First-principles data

HISS gives an O dangling bond (backed by two Hf) with F in place of the O near the interface of amorphous HfO2 on monolayer WS2 (within non-crystalline HfO$_2$, 1.4 Å from interface no. 2) (remark: one site in one model; shallow levels aren't counted) a q (stable for all E$_F$ in the 1L-WS$_2$ gap) of 0.00 e.